{"formula": "β-Si3N4(0001) with NH2 and NH coverages of 6.0 and 6.0 nm⁻²", "case": "band of the antisymmetric C-H stretch of CH3 bonded to Si (4 modes per cell) at the reacting site after the step N-H* + SiMe3(NMe2) → N-SiMe2(NMe2)* + CH4, 1.5 nm² cell", "xc": "DFT-PBEsol", "remark": "the product may have lower forms", "⟨d⟩ of the stretching bonds [Å]": 1.104}
{"formula": "the gas-phase dissociation SnMe3(OSiMe3)⁺ → SnMe2(OSiMe3) + CH3⁺", "xc": "ωB97M-V//ωB97X-D3(BJ)", "remark": "not checked against measurements", "ΔE_diss(0 K) [eV]": 4.08}